DFT results

According to optB86b-vdW, BiTe (space group P-3m1) has a mass per unit volume of 8.05 g cm⁻³, a formation energy with respect to competing phases of 4 meV/atom and a density of states at the Fermi energy of 0.03 per eV per atom. In the lab, BiTe (P-3m1) shows a density of 8.16 g/cm³ (tsumoite, measured specific gravity).

At the DFT (r2SCAN) level, the Sc-Fe-Al compound ScFe4Al8 (space group I4/mmm) shows a ΔHf of -0.4 eV/atom.

According to DFT (r2SCAN), the (100) surface plane of cesium strontium praseodymium oxide Cs24SrPr7O24 (space group Cm) (remark: perhaps lowered by a distortion) has an E_surf of 0.2 J/m2.

According to DFT (r2SCAN), GeNbSe (space group P4/nmm) has a V/N of 20 Å3/atom.

At the r2SCAN+rVV10 level, the lithium actinium germanide LiAc2Ge3 (space group Fmmm) shows a ΔHf of -0.8 eV/atom.

According to DFT (r2SCAN), the (001) surface plane of rubidium lithium selenide RbLiSe (space group P4/nmm) has an E_surf of 0.1 J/m2.

At the DFT (r2SCAN) level, the (110) surface plane of Sc-Ti-Co compound Sc4TiCo5 (space group P4/mmm) shows an E_surf of 1.9 J/m2.

According to DFT (r2SCAN), the Cu-Zn-Al compound Cu6Zn3Al (space group P2_1/m) has a V/N of 12 Å3/atom.

At the G0W0 from r2SCAN level, Ta3Sb5O15 (space group Pnc2) shows a calculated electronic energy gap Eg in the G0W0 approximation of 3.62 eV.

According to DFT (r2SCAN), matlockite-type barium fluorochloride has a mass per unit volume of 4.53 g cm⁻³, a formation energy with respect to competing phases of -54 meV/atom and a cohesion energy of 5.04 eV/atom. When BaClF (P4/nmm) is measured, the density is 4.51 g/cm³ (tetragonal, 291 K).

At the DFT (r2SCAN) level, ZrNiGe2 (space group P4/nmm) (remark: the magnetic order is undecided) shows a maximum local magnetic moment of 0.50 Bohr magnetons, a volume magnetization μ0M of 0.11 T, a magnitude of the spin polarisation P at the Fermi energy of 13 % and an E(lowest non-FM order) − E(FM) of 1 meV per magnetic atom.

According to r2SCAN+rVV10, K2ZnO2 (space group Ibam) has a ΔHf of -1.5 eV/atom.

According to hybrid DFT (HSE06), the sodium zinc tin selenide Na2ZnSnSe4 (space group I-4) has a calculated band gap of 2.4 eV.

At the the study of adsorption in BEEF-vdW (on RPBE's structures) level, the (001) surface of Lu2NiAg (space group P4/mmm) shows a BEEF-vdW ensemble uncertainty in the H adsorption energy of 0.07 eV, a BEEF-vdW ensemble uncertainty in the S adsorption energy of 0.13 eV and a spread of the difference between the H* and S* binding energies across the BEEF-vdW ensemble of 0.12 eV.

According to DFT (r2SCAN), the (0001) surface plane of Li-Ga compound Li3Ga2 (space group R-3m) (remark: on (0001), next to Li) has a r²SCAN barrier height ΔE‡ for dissociating adsorbed H2 of 0.24 eV, a r2SCAN H2(g) dissociative chemisorption barrier of 0.143 eV and an energy of the H2 dissociation transition state with the r2SCAN functional of 0.14 eV.

According to hybrid DFT (HSE06), the Ba-Pt compound BaPt5 (space group P6/mmm) has a V/N of 19 Å3/atom.

According to a fit to the RPA's screening (on r2SCAN's bands), the magnesium cadmium zinc oxide Mg2CdZnO4 (space group Pmn2_1) has a range-separation parameter of the model dielectric function of 1.34 Å⁻¹.

At the hybrid DFT (HSE06) level, alpha-NaFeO2-type SrHfN2 shows a calculated Eg (direct) of 1.85 eV and a calculated band gap with SOC of 1.13 eV.

At the the study of a molecule's splitting in DFT (r2SCAN, on a path from the gas that only a learned potential relaxed) level, the (021) surface plane of calcium hafnium nitride CaHf3N4 (space group Cmmm) (remark: on (021)) shows a r2SCAN H2O(g) dissociative chemisorption barrier of 0.00 eV.

According to DFT (r2SCAN), a neutral Bi vacancy in SrCaLaBiO6 (space group Pc) (Bi-rich) has a formation energy E_f of 8.9 eV.

At the DFT (r2SCAN) level, the (10-11) surface plane of Fe-Ga compound Fe8Ga (space group R-3) shows an E_surf of 2.4 J/m2.

According to r2SCAN+rVV10, Sn4TeS3 (space group Pm) has a ΔHf of -0.4 eV/atom.

According to hybrid DFT (HSE06), the calcium iridium oxide CaIr2O6 (space group P-31m) has a calculated Eg (direct) of 1.49 eV.

According to the study of a defect (r2SCAN, against HSE06's band edges), Cr on the Hf site in ordered Hf0.875Ti0.125O2 (space group P-1) has a defect formation energy for a midgap Fermi level, minimized over the allowed atomic chemical potentials of 1.13 eV.

At the r2SCAN+rVV10 level, In4As3S (space group I-42m) shows a modulus of rigidity (G) of 12 GPa and a Young modulus of 34 GPa.

At the DFT (r2SCAN) level, the Sc-Ni-Al compound Sc2NiAl8 (space group P4/mmm) shows a net magnetic moment μ of 0.0 Bohr magnetons per atom.

At the the study of a defect (r2SCAN, against HSE06's band edges) level, Li on Be's site in ZnBe3Se4 (space group P-43m) shows a dopant formation energy ΔEf at EF = E_VBM + Eg/2 of -0.31 eV.

According to r2SCAN+rVV10, the tin bismuth selenide SnBi2Se (space group R-3m) has a bulk modulus of 61 GPa.

At the r2SCANh level, Cu2CdIn2Se5 (space group Cm) shows a net magnetic moment μ of 0.0 Bohr magnetons per atom.

At the DFT (r2SCAN) level, the Ba-Sr-Au-Sn compound BaSr2Au8Sn3 (space group Pnnm) (slab: large) (remark: +1.02 eV on another face) shows a COOH adsorption energy minus HCOO adsorption energy with the r2SCAN meta-GGA functional of 1.561 eV.

According to hybrid DFT (HSE06), Hg2NiTeO6 (space group R-3) has a calculated band gap of 1.9 eV.

According to DFT (r2SCAN), Co4Si (space group P-1) has a bulk modulus of 214 GPa.